double perovskite InO$_{6}$SbSr$_{2}$ was studied in r²SCAN, where its frequency of the most intense Raman mode equals 740 1/cm, its Raman peak area percent (strongest line) equals 43, its scattering efficiency per unit path length and solid angle of the strongest Raman peak equals 110 ×10⁻⁹ per cm per sr, its total Raman efficiency S$_{tot}$ equals 250 ×10⁻⁹ per cm per sr and its average high-frequency dielectric constant ε$_{∞}$ equals 3.94. H$_{4}$MnO$_{4}$P$_{2}$ (R$\bar{3}$, rhombohedral) was studied in r²SCAN (remark: without LO-TO splitting), where its highest Γ-point phonon frequency equals 2440 1/cm.